Computed values

compound	symmetry	theory	remark	result
CCr2LaSi2	#123	DFT-PBEsol	the magnetic order is undecided	maximum atomic magnetic moment μ_max 0.23 μ_B; saturation magnetization 0.06 T; absolute spin polarisation at the Fermi level 8 %; lowest energy among non-FM spin configurations, referenced to FM 1 meV per magnetic atom
xenotime O4PY	-	diffusion Monte Carlo on cohesion (with LDA's fixed nodes)	-	atomisation energy per atom calculated with diffusion QMC 6.54 eV per atom